First-principles data

Mg2CdZnO4 (P4/mmm, #123), substitutional phosphorus on the oxygen site (P(O)) (next to 2 Cd and 4 Mg), 1-in-16 replacement by HSEsol => theoretical electronic gap between occupied and empty levels 0.273 eV, M_tot per cell 1 μB, maximum site-projected spin moment 0.241 μB
GeSiO4 (Cmmm), neutral Ge vacancy, under +2% of biaxial strain in the (001) plane ({001} on the underlying tetragonal axes), 24-atom cell by GGA-PBE (remark: doubtful: the moment doesn't fit the electron count, so bands are partly filled on this k-mesh) => theoretical widest DOS gap near the Fermi level E_F 2.939 eV, theoretical electronic gap between occupied and empty levels 0.000 eV
Cd6Te2S3Se (Cm, #8) by HSE06@PBE => theoretical bandgap 1.35 eV
VMoC (I-4m2) by r²SCAN => formation energy from the elements -0.26 eV per atom
GePbSi2C3Sn (Pm, #6) by PBE+D3(BJ) => theoretical bandgap 0.00 eV
WMoS4 (P-3m1, #164), neutral antisite molybdenum on the tungsten sublattice (Mo(W)), 48-atom cell, chemical potentials of the pure elements by MACE-MPA-0+D3(BJ) (machine-learned potential) => E_f -0.12 eV
Hg2MgZn3Se6 (P1, #1) by MACE-MPA-0 (machine-learned potential) => Voigt–Reuss–Hill shear modulus 18.41 GPa, E_Hill 48.94 GPa, largest normal-mode wavenumber at the simulation cell's Brillouin-zone center 263.3 1/cm, alloy formation enthalpy from the Imm2 parent compounds HgZn2Se3 and HgMg2Se3 4.521 meV atom⁻¹
2H-WTe2 (P63/mmc), sheet, 2 layers by rev-vdW-DF2 => ionization energy 4.87 eV